Calculated properties

Q: What does DFT (r2SCAN) give for S bound to the Al vacancy in Ru$_{2}$Al$_{3}$ [I4/mmm, #139] (the lowest of the inequivalent Al sites, S next to 4 Ru and 5 Al)?
A: The shortest S-Ru distance is 2.33 Å, the shortest S-Al distance is 2.70 Å and the distance of S from the nearest ideal Al site (a vacated one) is 0.17 Å.